Simulation summary

Formula; Space group; System; Method; Remark; Result
lithium in place of an tantalum atom in amorphous Cu50Ta50; -; unweighted average over sites; r2SCAN; a learned potential made the glass; "Bader charge of Li 0.83 e; Bader volume of Li 3.1 Å³; magnetic moment of Li 0 μB; distance from Li to its nearest atom 2.45 Å"
interstitial carbon near the 4H-SiC(0001)/Al2O3 interface; -; 2.8 Å into the amorphous Al2O3 from interface 1, the Si face, (0001), of 4H-SiC against Al2O3, bonded to 1 Al + 2 O at charge +2, bonded to 2 Al + 1 H + 1 O at charge -2; HISS; "one site in one model; a metastable level in HSE06; its depth differs with its charge; the same calculation in HSE06 missed its lab check"; transition level above valence band of 4H-SiC (+2/+1) 1.35 eV
cadmium telluride; -; In_Cd-As_Te associate, charge 0, atom: Cd with 1 As at 2.62 Å and 3 Te at 2.87 to 2.88 Å, 2.6 Å from the defect; r2SCAN; -; "Bader charge of Cd (ground state) 0.58 e; change in the Bader charge of Cd (from the perfect crystal) -0.02 e"
titanium carbide; Fm-3m; S hopping between interstitial positions, resting state: S_C + kicked-out C; r²SCAN+rVV10 + harmonic transition-state theory on rescaled r²SCAN geometries and vibrations; "not checked against measurements; the lowest interstitial has a host atom off its site, which may take a high barrier to reach; in the undisturbed crystal it would dissolve less, bind to vacancies much more strongly and perhaps move faster; a lower path may have been missed; most of the impurity would be trapped at vacancies, so a measured diffusivity would be lower; reaching this path from the most stable site may cost more"; "log10 of the diffusivity in m²/s (100 °C) -83.7; log10 of the diffusivity in m²/s (400 °C) -49.7; log10 of the diffusivity in m²/s (800 °C) -34.0; activation energy of diffusion (Arrhenius slope at 400 °C) 5.64 eV; log10 of the diffusion prefactor D0 in m²/s (400 °C) -7.4"
a-In-Zn-O (cation ratio In:Zn = 5:1); -; In atom (bonded to 6 O at 2.09 to 2.33 Å), no defects, quench #3; r2SCAN; "such values missed their lab check, which had only other elements; a learned potential made the glass"; "quadrupole coupling C_Q of ¹¹⁵In -240 MHz; field-gradient asymmetry η 0.51"
bare, unpassivated (10-10) AlN; -; "C atom (in C9H17HfN2; bonded to 3 H and N; 2.7 Å above the adsorbate-free surface's top heavy atom; one of 2 alike) of reacted HfCp(NMe2)3 (split into C9H17HfN2 (on Al and N) and C2H6N (on Al)), 0.59 nm⁻² coverage"; HSE06 ΔSCF on r²SCAN+rVV10 geometries; "its lab check passed, but had no case like this; other products may be lower"; core-level C 1s binding energy (from the vacuum level of the adsorbate-free surface, calibrated to one measured line) 290.37 eV
a-In-Ga-O (cation ratio In:Ga = 1:2); -; Ga atom (bonded to 4 O at 1.82 to 1.92 Å) (the lower in coupling of 2 such), no defects, quench #6; r2SCAN; "such values missed their lab check; a learned potential made the glass"; "quadrupole coupling C_Q of ⁷¹Ga 10.1 MHz; field-gradient asymmetry η 0.52"
tantalum; Im-3m; freestanding 2.96-nm-thick (111)-oriented thin film, number of atomic layers N = 31; RPBE on rescaled r²SCAN geometries; functionals differ widely on its moments; density of states at the Fermi level 1.37 states/(eV atom)
alpha-alumina; -; Vac_O-Hf_Al associate, charge -2, spin 1/2, about C1 symmetry, nucleus: Al with 3 O at 1.92 to 2.08 Å, 2.63 Å from the atom with the most spin; DD-PBE0 on HSE06 geometries; the isotropic part lacks core polarization; "isotropic ²⁷Al hyperfine coupling a 283 MHz; axial ²⁷Al hyperfine coupling b (A∥ = a + 2b) 16.6 MHz"
a-In–Ga–Zn–O with cation ratio In:Ga:Zn = 1:3:6; -; "O atom (bonded to 1 Ga and 3 Zn; 2.93 Å from the defect) at an O vacancy holding two H (charge 0; as two H on metals; the missing O was bonded to 1 Ga and 3 Zn; nearest metals Ga at 1.6 Å, Zn at 2.1 Å, Zn at 2.2 Å, Zn at 2.7 Å and Zn at 3.4 Å)"; r2SCAN; "not checked against measurements; a learned potential made the glass; with the core hole its sign may differ"; "initial-state O 1s binding-energy shift (relative to its element's mean in the defect-free film) 0.26 eV; initial-state O 1s binding-energy shift (relative to the same atom without the defect) -0.04 eV"
Cl-containing As vacancy near the interface of Al2O3 on an As-terminated In0.5Ga0.5As(001) surface; -; in the In0.5Ga0.5As, 1.1 Å away from interface 1 with Al2O3, top (001) face, arsenic termination; r2SCAN; "one site in one model; not checked against measurements"; "binding energy (positive if bound) relative to a free Cl atom (charge +2 before and after) 4.55 eV; binding energy (positive if bound) relative to a free Cl atom (charge +1 before and after) 3.60 eV; binding energy (positive if bound) relative to a free Cl atom (Fermi level at the VBM of In0.5Ga0.5As) 4.16 eV; binding energy (positive if bound) relative to a free Cl atom (Fermi level at mid-gap of In0.5Ga0.5As) 4.06 eV; binding energy (positive if bound) relative to a free Cl atom (Fermi level at the CBM of In0.5Ga0.5As) 3.97 eV"
monoclinic HfO2; P21/c; Ti on Hf's site next to interstitial O, charge +1, spin 1/2, about C1 symmetry, nucleus: O with 1 O at 1.36 Å, 1 Ti at 2.10 Å and 2 Hf at 2.35 to 2.37 Å, 1.36 Å from the atom with the most spin; HSE06; -; net p spin on the atom (in its PAW sphere) 0.167 electrons
iridium monosilicide; Pnma; MnP-type, b < a < c, uniaxial tension along [010], all other stress components relaxed; r2SCAN; past the first instability in r2SCAN; strain energy (at 30% tensile strain) 290.0 meV/atom
zircon (ZrSiO4); -; P_Si-Al_Si associate, charge +1, spin 1/2, about Cs symmetry, nucleus: Zr with 8 O at 2.07 to 2.30 Å, 2.23 Å from the atom with the most spin; DD-PBE0 on HSE06 geometries; the isotropic part lacks core polarization; axial ⁹¹Zr hyperfine coupling b (A∥ = a + 2b) 0.61 MHz
monoclinic gallium oxide; -; Ti_Ga, gallium site having 6 oxygen neighbours, mean distance 2.00 Å, excess of spin-up over spin-down worth 0 μB at charge +1 and 1 μB at charge 0; HISS; such values missed their lab check; "vertical emission energy if radiative (electron capture at charge +1) 0.45 eV; vertical photoionization energy (electron release from charge 0) 2.82 eV"
carbon; Fd-3m; Vac_C-In_C associate, lowest-energy structure on the migration pathway; HSE06; "depends on the cell's size; the same calculation in r2SCAN missed its lab check"; "lowest principal value of the elastic dipole (positive if it expands the crystal) (charge -2, Fermi level at the valence band top) 6.1 eV; middle principal value of the elastic dipole (positive if it expands the crystal) (charge -2, Fermi level at the valence band top) 42.0 eV; highest principal value of the elastic dipole (positive if it expands the crystal) (charge -2, Fermi level at the valence band top) 49.1 eV"
InAl3P4; P-43m; interstitial Ta, an ordered alloy; r²SCAN with HSE06 band edges; "a lower state may be missing; spin-orbit coupling matters here, and is left out; less sure for a partly filled d or f shell; a charge may not be stable; the host's gap may be too narrow"; "transition level above valence band (0/-1) 2.30 eV; transition level below conduction band (0/-1) 0.10 eV"
CH3C(O)2CHC(CH)O(ads) → CH3C(O)2CHC(C)O(ads) + H(ads) on the Rh(100) surface; -; -; optB88-vdW//rev-vdW-DF2; the same calculation in rev-vdW-DF2 missed its lab check; activation barrier from the adsorbed reactant 0.77 eV
wurtzite ZnO with Li on 25% of the cation sites and In on 25% of the cation sites; -; stress-free, one quasi-random Zn24Li12In12O48 cell, uniform polarization reversal through the layered hexagonal structure; r2SCAN; "the same calculation in r2SCAN+rVV10 missed its lab check; real films switch at far lower fields"; "intrinsic coercive field from the path's steepest slope (forward) 6.4 MV/cm; intrinsic coercive field from the path's steepest slope (backward) 7.1 MV/cm"
Al3O3N (amorphous); -; one N2 molecule, at one cell's bottleneck, in a ring of 6 Al and 6 O atoms, centred 0.77 Å from the nearest atom of the undisturbed glass, closest contact N to Al 1.92 Å, at the transition state; r²SCAN+rVV10; "a learned potential made the glass; bonds of the glass change; for the intact gas, which may also react with the glass; a lower path may be missing"; "harmonic wavenumber of the guest with the glass held still (highest mode) 2290 cm-1; harmonic wavenumber of the guest with the glass held still (2nd highest mode) 520 cm-1; harmonic wavenumber of the guest with the glass held still (3rd highest mode) 300 cm-1; harmonic wavenumber of the guest with the glass held still (4th highest mode) 270 cm-1; harmonic wavenumber of the guest with the glass held still (5th highest mode) 220 cm-1"
Pca2_1 ZrO2:Sr with 3.12% Sr on the cation sublattice and 1.56% compensating plus 3.12% uncompensated V_O on the O sublattice; -; fully relaxed, single Zr31SrO61 SQS; r2SCAN; not checked against measurements; "mean static permittivity (at fixed strain) 26.7; mean optical permittivity 5.38; static permittivity along the long axis a (at fixed strain) 22.3; static permittivity along b (at fixed strain) 27.5; static permittivity along the polar axis c (at fixed strain) 30.4"
a-In-Ga-O (cation ratio In:Ga = 3:1); -; "In atom (bonded to 6 O; 3.60 Å from the defect) at an O vacancy with one H 2.6 Å away (charge -1; as H on metal; the missing O was bonded to 3 In; the metals nearest to the vacant site are In at 1.6 Å, In at 2.2 Å, In at 2.5 Å, In at 2.8 Å and Ga at 3.0 Å)"; r2SCAN; "not checked against measurements; a learned potential made the glass; it may ionize in a larger cell; metals trap two of the electrons, and in HSE06 such forms are almost never as stable as charge +1; without the cell's charged background, about 0.2 eV higher per unit of positive charge; with the core hole its sign may differ"; "initial-state In 1s binding-energy shift (relative to its element's mean in the defect-free film) 0.20 eV; initial-state In 1s binding-energy shift (relative to the same atom without the defect) 0.15 eV"
monoclinic ZrO2; P21/c; Ti on Zr's site, net spin 1 μB at charge -1 and 2 μB at charge -2; HISS; "the host also self-traps holes; such values missed their lab check"; vertical emission energy if radiative (hole capture at charge -2) 4.68 eV
Si(001)/SiO2 interface, model 2; -; Si dangling bond (backed by three Si, a model of the Pb1 centre) with added H near the interface, distance from interface 2 into the Si: 1.1 Å; r2SCAN; "one site in one model; a lower structure may be missing; the same calculation in HSE06 missed its lab check"; passivation reaction energy (negative if exothermic) exchanging atoms with H2 molecules (Fermi level at mid-gap of Si) -0.99 eV